wurtzite AlN, substitutional B impurity at the Al site neighboring an Al vacancy, q = 0, point group C1 by r²SCAN (remark: the ground state's spin is unsure) -> shortest B–N bond length at the defect 1.589 angstrom, net spin magnetic moment 3 Bohr magnetons
BN [F-43m], interstitial B, charge 0, C2v symmetry by RPBE at r2SCAN's lattice -> length of the defect's B-N bond 1.283 angstrom